Computed values

Crystal  Symmetry  Case  Theory  Remark  Result
AlW<sub>2</sub>  P4<sub>2</sub>/mnm, tetragonal  -0.5% (110) biaxial strain  DFT (PBE)  -  volume 15.3 Å³ per atom
Zn<sub>4</sub>S<sub>2</sub>SeTe  P3m1, trigonal  -  Stillinger-Weber (force field)  -  shear modulus (Hill average) 35.98 GPa; Young's modulus (Hill average) 96.19 GPa; elastic constant C11 168.6 GPa; elastic constant C12 84.75 GPa; elastic constant C13 64.40 GPa; elastic constant C33 131.6 GPa
NiMnAsBr  P3m1, trigonal  -  PET-OMat-S (machine-learned potential)  -  volume 19.9 Å³ per atom
GeMo<sub>2</sub>SnTe<sub>6</sub>  R3, rhombohedral  -  rev-vdW-DF2  -  formation energy 0.05 eV per atom
MnCrCd<sub>2</sub>F<sub>10</sub>  P2<sub>1</sub>/c, monoclinic  -  DFT (r2SCAN)  -  magnetic moment 0.50 μB per atom
NaLiSO4  P63  -  PBEsol+D3  -  hole mass (harmonic mean over directions) 3.040 m_e
Cu<sub>2</sub>CsBr<sub>3</sub>  Cmcm, orthorhombic  at the lattice parameters of CsCu<sub>2</sub>Cl<sub>3</sub>  WC  doubtful: it relaxed to a cell whose proportions differ from the given one's by over 8%  electron effective mass 0.30 electron masses
Mo<sub>3</sub>WN<sub>4</sub>  P6<sub>3</sub>mc, hexagonal  at 2.5 GPa  DFT (PBEsol)  -  density of states within about 0.4 eV of the Fermi level 0.398 states/eV per atom